r2SCAN predicts that La4 Pt1 S7 in C2/m has a DOS at the Fermi level (SOC included) of 0.21 per eV per atom and a cohesive energy including spin-orbit coupling of 5.49 eV per atom.

r2SCAN predicts that Pd7 Sn2 Sr3 in R-3m has a DOS at the Fermi level (SOC included) of 0.41 per eV per atom.

r2SCAN predicts that Sc6Sn2P in P-62m has a DOS at the Fermi level (SOC included) of 0.81 per eV per atom.

r2SCAN+rVV10 gives As1 Ge1 Te2 Th4 in P2/m a DOS at the Fermi level (SOC included) of 0.68 per eV per atom.

r2SCAN predicts that Ag1 O12 Pu4 in C2/m has a DOS at the Fermi level (SOC included) of 0.15 per eV per atom.

r2SCAN predicts that Au4 In3 Y1 in R-3m has a DOS at the Fermi level (SOC included) of 0.41 per eV per atom.

r2SCAN gives Al1 Hf5 In2 in I4/mmm a DOS at the Fermi level (SOC included) of 0.83 per eV per atom.

r2SCAN predicts that Am1 Mn1 Se3 in Cmcm has a DOS at the Fermi level (SOC included) of 0.84 per eV per atom.

r2SCAN predicts that Ag1 Cu3 Sn4 Sr2 in P-4m2 has a DOS at the Fermi level (SOC included) of 0.38 per eV per atom.

r2SCAN gives Au1 Mg2 Zn3 in R-3m a DOS at the Fermi level (SOC included) of 0.22 per eV per atom.

r2SCAN gives Co1 Fe1 Ir4 in Cmc2_1 a DOS at the Fermi level (SOC included) of 0.90 per eV per atom and a cohesive energy including spin-orbit coupling of 5.82 eV per atom.

r2SCAN gives La2IrB10 in Pbam a DOS at the Fermi level (SOC included) of 0.16 per eV per atom and a cohesive energy including spin-orbit coupling of 6.52 eV per atom.

r2SCAN+U+rVV10 gives Cu1 I8 Mn3 in C2/m a DOS at the Fermi level (SOC included) of 0.26 per eV per atom.

r2SCAN gives Mg2 Pt2 Sc1 in Pmmn a DOS at the Fermi level (SOC included) of 0.46 per eV per atom and a cohesive energy including spin-orbit coupling of 4.41 eV per atom.

r2SCAN+rVV10 gives Au3 Ba2 Bi4 Ca1 in P-4m2 a DOS at the Fermi level (SOC included) of 0.17 per eV per atom.

r2SCAN predicts that Eu1 I2 O6 in C2/c has a DOS at the Fermi level (SOC included) of 0.75 per eV per atom.